According to OFR2, CIN (space group No. 129) has an effective mass of electrons of 1.07 m_e. According to LAK, tantalum pentoxide (space group No. 12) (-1.5% biaxial strain in the (010) plane) has an effective mass of electrons of 0.73 m_e. At the DFT (LDA) level, ordered In<sub>0.2</sub>Al<sub>0.8</sub>P<sub>0.4</sub>As<sub>0.6</sub> (space group No. 44) (on the lattice of InGa4P2As3) shows an effective mass of electrons of 0.34 m_e. According to HSE06+D3(BJ), C<sub>5</sub>H<sub>8</sub>N<sub>4</sub>O<sub>4</sub> (space group No. 9) has an effective mass of electrons of 4.39 m_e.